Simulation summary

Calculations on silica (C2/m) with HSE06 yield a computed band gap of 7.83 eV. In the lab, SiO2 (quartz, P3121) shows a band gap of 9.0 eV (approximate).